DFT results

SiP2O6F2 [#147] was studied in SevenNet-0+D3(BJ) (machine-learned potential), where its lowest zone-centre optic mode frequency (negative when imaginary) equals 138.0 cm⁻¹.

SnSi3O8 [#71] (uniaxial [100] strain of -1.5%) was studied in HSE06@PBE, where its calculated E_g equals 5.87 eV.

Within PET-MAD-S 1.6 (machine-learned potential), LiVTe2 [#194] is found to have an isotropic shear modulus μ (Hill approximation) of 36.35 GPa, a polycrystalline Young's modulus (Hill) of 87.81 GPa, an elastic tensor component C11 of 115.2 GPa, an elastic tensor component C12 of 22.57 GPa, an elastic tensor component C13 of 26.99 GPa and an elastic tensor component C33 of 74.64 GPa.

Within DFT (PBEsol), La2AgAuO4 [P-1] (remark: doubtful) is found to have a hole effective mass m_h* harmonically averaged over directions of 0.751 m₀.

Zn2Cd2S2SeTe [#40] was studied in GAM, where its mean atomic volume equals 27.4 Å³/atom.

Hf3AuN [#221] (biaxial ε_∥ = +2%, (110) plane) was studied in rVV10, where its density of states within about 0.2 eV of the Fermi energy equals 0.598 states/eV per atom, its E_strain equals 11.72 meV/atom and its average in-plane normal stress (+ tensile, − compressive) equals 5.218 GPa.

Hf6AlGaN [#156] was studied in DFT (r2SCAN), where its theoretical density equals 11.90 g/cm^3, its mean NN distance equals 2.401 angstrom, its a equals 6.159 angstrom, its cell parameter along the c axis equals 5.021 angstrom and its mean distance d_avg of the 12 nearest atoms from the Al site equals 3.070 angstrom.

Within DFT (r2SCAN), a sheet of PbI2 (+1% biaxial strain in its plane) is found to have a mean NN distance of 3.264 angstrom, a height difference Δz between the highest and lowest atoms of 3.675 angstrom, a minimum first-shell coordination distance d_min of Pb of 3.264 angstrom and a maximum first-shell bond length around lead of 3.264 angstrom.

Ga4TeSe2S [P3m1] was studied in PBEsol+D3(BJ), where its electron effective mass m* equals 0.13 m₀.

thiourea (CH4N2S) [#62] was studied in DFT (r2SCAN), where its calculated E_g equals 3.78 eV.

Within hybrid DFT (HSE06), pyrochlore Gd2Sn2O7 is found to have a magnetic moment per atom of 1.27 μ_B/atom.

VMnAl2 [#123] was studied in DFT-LDA, where its elastic tensor component C13 equals 137.6 GPa, its elastic tensor component C33 equals 168.5 GPa, its elastic tensor component C44 equals 145.5 GPa, its maximum local spin moment equals 2.023 μ_B, its E_MCA (positive: easy axis, negative: easy plane) equals 0.074 meV/atom and its magnetocrystalline anisotropy energy per unit volume (positive values favor an easy axis) equals 0.917 MJ/m³.

MnCu5As [#123] (20 GPa) was studied in DFT (PBEsol), where its mean atomic volume equals 11.8 Å³/atom.

Within hybrid DFT (HSE06), BaSrLiRuO6 [#216] is found to have a density of states within about 0.2 eV of the Fermi energy of 0.462 states/eV per atom, an isotropic shear modulus μ (Hill approximation) of 42.15 GPa, a polycrystalline Young's modulus (Hill) of 110.6 GPa, an elastic tensor component C11 of 128.6 GPa, an elastic tensor component C12 of 82.81 GPa and an elastic tensor component C44 of 63.40 GPa.

Within DFT (r2SCAN), Cs2BaO2 [#2] is found to have an electron effective mass m* of 0.45 m₀.

MgZn5S4Se2 [P3m1] (at 4 GPa) was studied in DFT (r2SCAN), where its mean atomic volume equals 20.0 Å³/atom.